Simulation summary

monoclinic Ag$_3$Cu$_5$O$_4$ (space group Cm), +3% biaxial strain in the (001) plane by PBEsol => strain-induced change in total energy 2.617 meV/atom, mean biaxial stress (tension positive) 1.016 GPa
rhombohedral SnGeBi$_2$Te$_5$ (space group R3m), -1.5% biaxial strain in the (0001) plane, other dimensions held by rev-vdW-DF2 => strain-induced change in total energy 4.239 meV/atom, mean biaxial stress (tension positive) -1.353 GPa
monoclinic TaPtSe$_4$ (space group P2/m) by rev-vdW-DF2 => formation enthalpy -0.48 eV per atom
monoclinic Cd$_2$As$_3$I (space group C2/c) by PBE => calculated direct band gap 1.155 eV
trigonal ordered Sn$_{0.25}$Si$_{0.75}$O$_2$ (space group P3) by r²SCAN => electron effective mass 0.75 mₑ
InSn3 (space group Fm-3m), +1.6% uniaxial strain along [111], other dimensions held by r²SCAN => electronic DOS in a window of about ±0.2 eV centered on the Fermi energy 0.572 states/eV per atom, strain-induced change in total energy 1.143 meV/atom, σ (uniaxial, tension positive) 0.681 GPa
hexagonal WMoN$_2$Cl$_2$ (space group P-6m2) by LDA (remark: doubtful: it includes the strain energy of another functional's geometry) => formation enthalpy -0.17 eV per atom
InGaAl2N4 (space group Cm, #8), +4.5% [001] uniaxial strain, lateral dimensions fixed by PBE+D4 => calculated band gap 1.34 eV
tetragonal CuAlO$_2$ (space group I-42d) by PBE => formation enthalpy -1.83 eV per atom
InGaAl2P4 (space group P3m1), P3m1 order with 40% unlike pairs by PBEsol => cell volume per atom 21.5 A^3/atom
monoclinic In$_2$B$_3$N$_5$ (space group C2) by LDA (remark: doubtful: it relaxed to a cell whose proportions differ from the given one's by over 8%) => cell volume per atom 9.2 A^3/atom
PdNiGe2 (space group Pmc21), -1.5% biaxial strain in the (001) plane by r²SCAN => electronic DOS in a window of about ±0.2 eV centered on the Fermi energy 0.292 states/eV per atom, strain-induced change in total energy 4.137 meV/atom, mean biaxial stress (tension positive) -2.483 GPa
monoclinic LaLuS$_3$ (space group P2$_1$/m) by MACE-MPA-0+D3(BJ) (machine-learned potential) (remark: without LO-TO splitting) => maximum zone-center phonon frequency (no LO-TO splitting) 336 cm⁻¹
hexagonal BaSrZr$_2$S$_6$ (space group P-6m2) by PBE => cell volume per atom 25.4 A^3/atom
Mg6AlSn (space group P-6m2), +1.5% biaxial strain in the (11-20) plane by PBE => lattice parameter a 6.320 Å, unit-cell parameter c 5.233 Å, volumetric mass density 2.710 g/cm^3, avg. NN distance r$_{NN}$ 3.081 Å, shortest Mg–neighbor distance in the first coordination shell 3.052 Å, distance from magnesium to the furthest atom in its first coordination sphere 3.225 Å
trigonal ordered Mo$_{0.5}$W$_{0.5}$N (space group P-3m1) by PBE => formation enthalpy -0.29 eV per atom